Calculated properties

Calculations on neutral Se on the Co site (Se_{Co}) in Na2CoSe2 (Ibam) (supercell of 30 atoms) with DFT (PBEsol) (remark: not the ground state; doubtful) yield a mean outward shift of the defect site's first shell of neighbours of 0.405 Å and a largest shift of a host atom of 1.341 Å. With DFT (PBEsol), we obtain for BSi2As (I-42d) a lowest optical phonon at the zone centre (negative if imaginary) of 143.3 cm⁻¹.